- SiC (polytype 4H, dopant Al, dopant concentration 10^17.8/cm³, growth temp. 1400 °C, anion share 1): r2SCAN base-10 logarithm of the hole concentration per cm³ 17.31, solid solubility as log10(atoms/cm³) 19.76, μ − μ_sat -1.21 eV